Calculated properties

MgNbI4 (R-3m), in the unit cell of MgVI4 by HSE06+D3(BJ) (remark: doubtful: a missing or small moment may come from starting with too little spin, or none) → electronic DOS in a window of about ±0.2 eV centered on the Fermi energy 0.394 states/eV per atom
YTlSe2 (P63/mmc) by PBEsol → elastic stiffness constant C13 30.10 GPa, elastic stiffness constant C33 81.26 GPa, elastic stiffness constant C44 25.85 GPa, isotropic Poisson ratio (VRH) 0.270, longitudinal sound velocity vl (polycrystalline) 3.376 km s⁻¹, transverse sound velocity vt of the polycrystalline aggregate 1.895 km s⁻¹